formula & case & functional & remark & dissociation energy at 0 K [eV] \\
\hline
the gas-phase dissociation InF2Cl⁻ → InF2 + Cl⁻ & - & ωB97M-V//ωB97X-D3(BJ) & not checked against measurements & 2.47 \\
gas-phase dissociation HfCp2Br⁻ → HfCp2 + Br⁻ & - & ωB97M-V//ωB97X-D3(BJ) & not checked against measurements; a ground state's spin is unsure & 2.03 \\
gas-phase dissociation WCpH⁺ → WCp + H⁺ & - & ωB97M-V//ωB97X-D3(BJ) & not checked against measurements; a ground state's spin is unsure; a structure keeps a stray imaginary mode & 10.77 \\
gas-phase dissociation Si(iBu)F2⁻ → SiF2⁻ + iBu & - & ωB97M-V//ωB97X-D3(BJ) & not checked against measurements & 3.09 \\
gas-phase dissociation SiPhF2⁻ → SiPhF + F⁻ & - & ωB97M-V//ωB97X-D3(BJ) & not checked against measurements & 3.54 \\
unimolecular decomposition of the isolated Te(OH)2 cation to Te(OH) + OH⁺ & - & ωB97M-V//ωB97X-D3(BJ) & not checked against measurements & 7.44 \\
the gas-phase dissociation SiH3I⁻ → SiH3 + I⁻ & - & ωB97M-V//ωB97X-D3(BJ) & not checked against measurements & 0.52 \\
the gas-phase dissociation SiH2(NiPr2)⁺ → SiH2 + NiPr2⁺ (rearranged) & - & ωB97M-V//ωB97X-D3(BJ) & not checked against measurements & 1.98 \\
H atom loss from gas-phase C2HCl3⁻ to give CCl2CCl⁻ & parent molecule: trichloroethylene & ωB97M-V//ωB97X-D3(BJ) & not checked against measurements & 2.52 \\
gas-phase dissociation SnCl3(StBu)⁺ → SnCl2(StBu) + Cl⁺ & - & ωB97M-V//ωB97X-D3(BJ) & not checked against measurements & 7.50 \\
reaction IrF(CO)3⁺(g) → IrF(CO)2⁺(g) + CO(g) & - & ωB97M-V//ωB97X-D3(BJ) & not checked against measurements & 1.90 \\
gas-phase dissociation HfCl2(OEt)⁻ → HfCl2 + OEt⁻ & - & ωB97M-V//ωB97X-D3(BJ) & not checked against measurements & 4.47 \\
the gas-phase dissociation AlMe3(OH2)⁻ → AlMe2(OH2) + CH3⁻ & - & ωB97M-V//ωB97X-D3(BJ) & not checked against measurements; more diffuse functions might bind the anion more & 3.83 \\
gas-phase dissociation MgEtCl⁺ → MgEt⁺ + Cl & - & ωB97M-V//ωB97X-D3(BJ) & not checked against measurements & 2.76 \\
Br atom loss from gas-phase HfBr3⁻ to give HfBr2⁻ & - & ωB97M-V//ωB97X-D3(BJ) & not checked against measurements & 4.31 \\
the gas-phase dissociation V(vinyl)Cl3⁻ → V(vinyl)Cl2 + Cl⁻ & - & ωB97M-V//ωB97X-D3(BJ) & not checked against measurements; unsure, as CCSD(T) disagrees & 3.07 \\
gas-phase dissociation SnH2(PMe3)⁺ → SnH(PMe3) + H⁺ & - & ωB97M-V//ωB97X-D3(BJ) & not checked against measurements & 9.39 \\
the gas-phase dissociation BBr3⁻ → BBr2 + Br⁻ & - & ωB97M-V//ωB97X-D3(BJ) & not checked against measurements & 1.81 \\
gas-phase dissociation AuCl(PMe3)⁻ (in loosely held pieces) → Au(PMe3)⁻ (as loosely held pieces) + Cl & - & ωB97M-V//ωB97X-D3(BJ) & not checked against measurements; the ion is at best metastable; a dipole-bound anion wouldn't show in this basis & 3.08 \\
gas-phase dissociation Se(SiMe3)F⁻ (rearranged) → Se(SiMe3)⁻ + F & - & ωB97M-V//ωB97X-D3(BJ) & not checked against measurements & 2.96 \\
reaction GeCl3(NC4H8)⁺(g) → GeCl2(NC4H8)⁺(g) + Cl(g) & ligand: pyrrolidino & ωB97M-V//ωB97X-D3(BJ) & not checked against measurements & 2.85 \\
the gas-phase dissociation Pd(CO)3⁺ → Pd(CO)2 + CO⁺ & - & ωB97M-V//ωB97X-D3(BJ) & not checked against measurements & 6.71 \\
gas-phase dissociation Al(SiMe3)Cl⁺ (rearranged) → AlCl + SiMe3⁺ & - & ωB97M-V//ωB97X-D3(BJ) & not checked against measurements; unsure, as CCSD(T) disagrees & 1.36 \\
gas-phase dissociation SnMe2(OH)⁻ → SnMe2 + OH⁻ & - & ωB97M-V//ωB97X-D3(BJ) & not checked against measurements & 2.98 \\